{"compound": "BaNi2Ga5", "space_group": "Immm", "method": "DFT (r2SCAN)", "formation energy [eV/atom]": -0.45}
{"compound": "NbMo", "space_group": "C2/m", "experimental value": "Nb0.5Mo0.5 (alloy, bcc, Im-3m): Debye temperature 380 K (calorimetric)", "method": "PET-OMAD-S (machine-learned potential)", "shear modulus (Hill average) [GPa]": 64.54, "Young's modulus (Hill average) [GPa]": 174.9, "Poisson's ratio (Hill average)": 0.355, "longitudinal speed of sound in a polycrystal [km/s]": 5.471, "transverse speed of sound in a polycrystal [km/s]": 2.593, "elastic Debye temperature [K]": 342.3}
{"compound": "CoAl5", "space_group": "P4/mmm", "method": "DFT-PBEsol", "elastic constant C33 [GPa]": 166.5, "elastic constant C44 [GPa]": 35.46, "Poisson's ratio (Hill average)": 0.286, "longitudinal speed of sound in a polycrystal [km/s]": 6.824, "transverse speed of sound in a polycrystal [km/s]": 3.738, "elastic Debye temperature [K]": 507.9}
{"compound": "Ni7Ga3", "space_group": "C2/m", "method": "MACE-MPA-0 (machine-learned potential)", "volume [Å³/atom]": 11.6}
{"compound": "TaOsAgO6", "space_group": "P312", "system": "-1% biaxial strain in the (0001) plane", "method": "OFR2", "calculated band gap [eV]": 0.00}
{"compound": "GeS2", "space_group": "P3121", "experimental value": "GeS2 (phase not stated): formation enthalpy -125.4 kJ/mol (298 K)", "method": "HSE06+D3(BJ)", "remark": "doubtful: it includes the strain energy of another functional's geometry", "formation energy [eV/atom]": -0.40}
{"compound": "YInIr2O7", "space_group": "Imma", "method": "DFT-PBEsol", "formation energy [eV/atom]": -1.68}
{"compound": "Mn3FePd4", "space_group": "P2/m", "system": "(001) plane strained biaxially by +1%", "method": "DFT (r2SCAN)", "net magnetic moment [μB/atom]": 2.12}
{"compound": "PbGe3", "space_group": "P-4m2", "method": "DFT (r2SCAN)", "volume [Å³/atom]": 27.1}
{"compound": "AgGeSeF", "space_group": "P4/nmm", "method": "DFT-PBEsol", "hole mass (harmonic mean over directions) [m_e]": 0.343}
{"compound": "CaRhF6", "space_group": "R-3", "method": "hybrid DFT (HSE06)", "net magnetic moment [μB/atom]": 0.12}
{"compound": "PdAuAl2", "space_group": "P-3m1", "system": "same cell size and shape as PdAuIn2", "method": "DFT (r2SCAN)", "bulk modulus [GPa]": 24}
{"compound": "BeCdHgTe3", "space_group": "P3m1", "method": "DFT-PBEsol", "volume [Å³/atom]": 30.2}
{"compound": "Mg2CoO3", "space_group": "Immm", "method": "DFT-PBEsol", "remark": "not the ground state", "calculated band gap [eV]": 0.00}
{"compound": "Fe5Co2", "space_group": "C2/m", "system": "uniaxial strain ∥ [010]: +1.5%", "method": "DFT-PBEsol", "calculated band gap [eV]": 0.00}
{"compound": "LiCuZnHfS4", "space_group": "P222", "method": "hybrid DFT (HSE06)", "calculated band gap [eV]": 2.48}
{"compound": "Nb6V", "space_group": "R-3", "method": "PET-OMAD-S (machine-learned potential)", "lowest optical phonon at the zone centre (negative if imaginary) [cm⁻¹]": 97.21}
{"compound": "Fe4Co4PtNi", "space_group": "Amm2", "system": "at a pressure of 15 GPa", "method": "DFT-PBEsol", "volume [Å³/atom]": 10.5}
{"compound": "LaZn2GaAl", "space_group": "Imm2", "method": "DFT (r2SCAN)", "formation energy [eV/atom]": -0.55}
{"compound": "HfZrRuCo", "space_group": "F-43m", "method": "hybrid DFT (HSE06)", "density of states within about 0.2 eV of the Fermi level [states/eV per atom]": 0.301, "spin polarisation near the Fermi level [%]": 47.13, "shear modulus (Hill average) [GPa]": 86.07, "Young's modulus (Hill average) [GPa]": 220.2, "elastic constant C11 [GPa]": 285.0, "elastic constant C12 [GPa]": 106.6}
{"compound": "Ta2NbSbO10", "space_group": "Pm", "system": "(010) plane strained biaxially by +3%", "method": "PBE0@PBE", "calculated smallest direct gap [eV]": 4.498}
{"compound": "TaNO2F6", "space_group": "C2/m", "system": "at a pressure of 1 GPa", "method": "DD-PBE0", "calculated band gap [eV]": 9.37}
{"compound": "PdNiInBi", "space_group": "P4mm", "method": "DFT (LDA)", "remark": "doubtful: it includes the strain energy of another functional's geometry", "formation energy [eV/atom]": -0.04}
{"compound": "SiGe3", "space_group": "R3m", "method": "DFT-PBEsol", "volume [Å³/atom]": 22.0}